First-principles data

Q: What does DFT-PBE give for TiZrN2O [Cc] (-3% biaxial strain in (001), no Poisson relaxation)?
A: The reciprocal of the direction-averaged inverse hole effective mass is 1.599 m_0, the E_strained − E_unstrained is 37.35 meV per atom and the average in-plane normal stress (+ tensile, − compressive) is -18.08 GPa.

Task: estimate the MS2 result for ordered Si0.5Ge0.5 [Pmna].
Answer: theoretical electronic band gap 0.7 eV
In experiments on Si0.5Ge0.5 (alloy, amorphous), the optical gap is 1.43 eV (film, hydrogenated a-Si,Ge:H, about 50 at.% Ge, magnetron sputtered, Tauc plot).

Task: estimate the DFT-PBE result for aluminum hafnium niobium carbide (Al4HfNbC5) [R3m].
Answer: theoretical electronic band gap 0.0 eV

Q: What does revPBE give for AlBiPAs [Pmm2] (remark: doubtful)?
A: The density of states N(E) averaged over approximately EF ± 0.2 eV is 0.160 states/eV per atom.

Task: estimate the DFT-PBE result for barium strontium cadmium antimonide (BaSrCd4Sb4) [P2/m].
Answer: volume per atom 32 Å³ per atom

Task: estimate the DFT-PBEsol result for Zr2HfGeO8 [I-4] ((001)-plane biaxial strain: +0.5%).
Answer: unit-cell parameter a 5.017 Å, unit-cell edge length c 10.38 Å, mass per unit volume 7.140 g cm⁻³, mean nearest-neighbour distance 1.947 Å, distance from zirconium to the closest atom in its first coordination shell 2.045 Å and longest center-to-vertex distance in the Zr coordination polyhedron 2.235 Å

Task: estimate the DFT-PBEsol result for Fe2PtPd [P4/mmm] (spins alternating (100) planes).
Answer: theoretical electronic band gap 0.0 eV

Task: estimate the PBE0@PBE result for Hg2SO4 [P2/c] (-3% biaxial strain in (001), no Poisson relaxation).
Answer: theoretical minimum direct energy gap 4.804 eV

Task: estimate the PET-MAD-S 1.6 (machine-learned potential) result for Sr2TiSnO6 [Fm-3m] (-2% biaxial strain in the (001) plane).
Answer: E_strained − E_unstrained 12.38 meV per atom and average in-plane normal stress (+ tensile, − compressive) -8.138 GPa

Q: What does DFT-PBEsol give for Pb2FeAsO6 [Fm-3m] (at 5 GPa)?
A: The maximum atom-resolved spin moment is 3.879 μ_B.

Q: What does DFT-PBE give for a sheet of Sn2SSe?
A: The theoretical minimum direct energy gap is 1.286 eV.

Task: estimate the DFT-PBEsol result for ruthenium nickel germanide (RuNi3Ge4) [Pm] (under uniaxial strain of +1.2% in the [001] direction).
Answer: longest center-to-vertex distance in the Ni coordination polyhedron 2.870 Å and ⟨ε⊥⟩ -0.387 %